At the DFT-LDA level, neutral Zn on the Sc site (ZnSc) (4-fold site) in Sc$_{2}$ZnO$_{4}$ (R3m) (28-atom cell) shows a cell spin magnetic moment of 0.986 μ_B and a largest atomic spin magnetic moment of 0.117 μ_B. At the r²SCAN level, a neutral Ti vacancy defect (VTi) in zinc fluorotitanate (P$\bar{3}$1c) (48-atom cell) shows a cell spin magnetic moment of 4 μ_B and a largest atomic spin magnetic moment of 0.837 μ_B. According to BEEF-vdW, Fe substituting for Ta in M-type LuTaO4 (C2/c) (1 in 4) has a cell spin magnetic moment of 3 μ_B and a largest atomic spin magnetic moment of 2.201 μ_B. At the HISS level, a neutral Mn vacancy defect (VMn) in RbMnSe$_{2}$ (I$\bar{4}$m2) (36-atom cell) shows a cell spin magnetic moment of 29 μ_B and a largest atomic spin magnetic moment of 4.390 μ_B.